First-principles data

SCAN+rVV10 gives orthorhombic Cd2ZnTe3 (space group Imm2, No. 44) a volume of 32.1 Å³/atom.

HISS gives tetragonal Sr2Au2GeSi (space group P4mm, No. 99) a theoretical band gap of 0.00 eV.

DFT-r2SCAN predicts that zinc oxide (+2% axial strain along [11-20] at fixed cross-section) has an energy relative to the unstrained cell of 3.048 meV/atom and a uniaxial stress, positive in tension of 4.105 GPa.

r2SCAN+rVV10 gives L12 VNi3 (space group Pm-3m, No. 221) a net moment of 0.27 μB/atom.